Calculated properties

| Formula | System | Theory | Remark | Result |
|---|---|---|---|---|
| reactant complex of the gas-phase oxidative addition Ru(cymene) + H2O → RuH(cymene)(OH) | triplet; cymene: p-cymene | ωB97X-D3(BJ) | - | d(O–H) for the bond broken by the reaction 0.97 angstrom; Mayer bond order (MBO) of the O–H bond cleaved during the reaction 0.97; distance between the Ru and O atoms that become bonded in the reaction 2.31 angstrom; Ru-O Mayer bond order (bond formed by the reaction) 0.21; distance between the Ru and H atoms that become bonded in the reaction 2.73 angstrom; Ru-H Mayer bond order (bond formed by the reaction) 0.00 |
| reactant complex of the gas-phase oxidative addition Ir(C2H4)Cp + CH3OH → IrH(C2H4)(CH3O)Cp | in the singlet electronic state | ωB97X-D3(BJ) | - | d(O–H) for the bond broken by the reaction 0.97 angstrom; Mayer bond order (MBO) of the O–H bond cleaved during the reaction 0.94; distance between the Ir and O atoms that become bonded in the reaction 2.20 angstrom; Ir-O Mayer bond order (bond formed by the reaction) 0.30; distance between the Ir and H atoms that become bonded in the reaction 2.64 angstrom; Ir-H Mayer bond order (bond formed by the reaction) 0.00 |
| gas-phase oxidative addition MoCp2 + CH3OH → MoH(CH3O)Cp2 | - | ωB97X-D3(BJ) | - | O···H distance for the cleaved bond in the product 2.46 angstrom; Mayer bond order of the broken O-H bond in the product 0.00; new Mo–O bond length in the product 2.03 angstrom; Mayer bond order of the product's new molybdenum–oxygen bond 0.76; new Mo–H bond length in the product 1.66 angstrom; Mayer bond order of the product's new molybdenum–hydrogen bond 0.84 |
| transition state of the gas-phase oxidative addition IrCp(CO) + H2O → IrHCp(OH)(CO) | along the singlet reaction coordinate | ωB97X-D3(BJ) | - | length of the breaking O–H bond 1.32 angstrom; O-H Mayer bond order (breaking bond) 0.37; interatomic distance R(Ir-O) of the incipient bond 2.13 angstrom; MBO(Ir···O) for the bond being formed 0.50; interatomic distance R(Ir-H) of the incipient bond 1.66 angstrom; MBO(Ir···H) for the bond being formed 0.59 |
| gas-phase reaction of Co(CO)2(NO) with H2O giving the oxidative-addition product CoH(OH)(CO)2(NO) | - | ωB97X-D3(BJ) | spin-contaminated | O···H distance for the cleaved bond in the product 2.33 angstrom; Mayer bond order of the broken O-H bond in the product 0.03; new Co–O bond length in the product 1.82 angstrom; Mayer bond order of the product's new cobalt–oxygen bond 1.01; new Co–H bond length in the product 1.47 angstrom; Mayer bond order of the product's new cobalt–hydrogen bond 0.80 |
| reactant complex of the gas-phase oxidative addition CoCp(CO) + H2O → CoHCp(OH)(CO) | 2S+1 = 3 | ωB97X-D3(BJ) | - | d(O–H) for the bond broken by the reaction 0.97 angstrom; Mayer bond order (MBO) of the O–H bond cleaved during the reaction 0.97; distance between the Co and O atoms that become bonded in the reaction 2.25 angstrom; Co-O Mayer bond order (bond formed by the reaction) 0.22; distance between the Co and H atoms that become bonded in the reaction 2.66 angstrom; Co-H Mayer bond order (bond formed by the reaction) 0.00 |
| gas-phase abstraction reaction of SiH(CH3)3 with OH to give Si(CH3)3 and H2O | - | ωB97X-D3(BJ) | - | O-H bond length in the second product (bond formed by the reaction) 0.96 angstrom; Mayer bond order of the new O-H bond in the second product 1.00; Hirshfeld charge at the O center of the second product -0.33 e |
| TS(Ru(C6H6) + H2O → RuH(C6H6)(OH), gas-phase oxidative addition) | along the singlet reaction coordinate | ωB97X-D3(BJ) | - | length of the breaking O–H bond 1.24 angstrom; O-H Mayer bond order (breaking bond) 0.45; interatomic distance R(Ru-O) of the incipient bond 2.11 angstrom; MBO(Ru···O) for the bond being formed 0.43; interatomic distance R(Ru-H) of the incipient bond 1.68 angstrom; MBO(Ru···H) for the bond being formed 0.55 |